According to LDA, Sn3N4 (I-43d, cubic) has a ΔHf of 0.01 eV per atom. According to RPBE, B2 MgRh has a ΔHf of -0.43 eV per atom. At the SevenNet-l3i5 (machine-learned potential) level, TiO2(B) (C2/m) shows a ΔHf of -3.06 eV per atom. In the lab, TiO2 (tetragonal (γ)) shows a formation enthalpy of -944 kJ/mol (298 K). At the PBE+D3(BJ) level, Nb2Ta2S5Te3 (Cm, monoclinic) shows a ΔHf of -0.86 eV per atom. According to PET-OMat-S (machine-learned potential), CdPdMgCa2 (Imm2, orthorhombic) has a ΔHf of -0.45 eV per atom. According to PET-OMat-S (machine-learned potential), CuNiRu2 (Cm, monoclinic) has a ΔHf of 0.21 eV per atom. At the r2SCAN level, TaAlO4 (P2/c, monoclinic) (remark: doubtful: it includes the strain energy of another functional's geometry) shows a ΔHf of -3.24 eV per atom. According to LDA, delta-NbN (remark: doubtful: it includes the strain energy of another functional's geometry) has a ΔHf of -1.60 eV per atom. When NbN (phase not stated) is measured, the formation enthalpy is -56.2 kcal/mol (298 K). At the PET-OMat-S (machine-learned potential) level, Zr2CH (R-3m, rhombohedral) shows a ΔHf of -0.72 eV per atom. According to MACE-MPA-0 (machine-learned potential), AlLiGe (F-43m, cubic) has a ΔHf of -0.26 eV per atom. According to PBEsol, NiCoFe2B4 (Pm, monoclinic) has a ΔHf of -0.43 eV per atom. At the PBEsol level, Sn2GeSiO8 (I-4, tetragonal) shows a ΔHf of -1.83 eV per atom. According to PET-OMat-S (machine-learned potential), Ti2TaWAl8 (Imm2) has a ΔHf of -0.27 eV per atom. At the PET-OMAD-S (machine-learned potential) level, NbZrN2 (P3m1, trigonal) shows a ΔHf of -1.57 eV per atom. At the SevenNet-l3i5 (machine-learned potential) level, GeSi3C3Sn (P3m1) (remark: doubtful: it includes the strain energy of another functional's geometry) shows a ΔHf of 0.01 eV per atom. According to PET-OMat-S (machine-learned potential), GaB2Al3As6 (P31m) has a ΔHf of -0.16 eV per atom.